Calculated properties

orthorhombic InGa4P3As2 in Imm2 | DFT-PBEsol | enthalpy of formation: -0.32 eV per atom
tetragonal TiTaCu in P4/nmm | optB88-vdW (remark: doubtful: it includes the strain energy of another functional's geometry) | enthalpy of formation: -0.08 eV per atom
Cs2TcBr4I2 in I4/mmm | rev-vdW-DF2 (remark: doubtful: it includes the strain energy of another functional's geometry) | enthalpy of formation: -1.24 eV per atom
hexagonal Ni6TiSiGe3 in P-6m2 | DFT-HSE06 | enthalpy of formation: -0.47 eV per atom
tetragonal V3Ni2 in I4/mmm | DFT-PBEsol | enthalpy of formation: -0.17 eV per atom
tetragonal Ag2TeI4 in I4/m | DFT-HSE06 | enthalpy of formation: -0.33 eV per atom
cubic Lu4C3 in I-43d | PET-OMat-S (machine-learned potential) | enthalpy of formation: -0.40 eV per atom
monoclinic TaSn2S6 in C2/m | rVV10 | enthalpy of formation: -0.68 eV per atom
Ru3Ga2Al in Cmmm | DFT-HSE06 (remark: doubtful: it includes the strain energy of another functional's geometry) | enthalpy of formation: -0.57 eV per atom
orthorhombic Ba2Mg6SiGe2 in Amm2 | DFT-PBEsol | enthalpy of formation: -0.33 eV per atom
rhombohedral HgZn4S3Te2 in R3m | PBEsol+D3(BJ) | enthalpy of formation: -0.41 eV per atom
monoclinic La2PdAl2 in C2/m | DFT-r2SCAN | enthalpy of formation: -0.63 eV per atom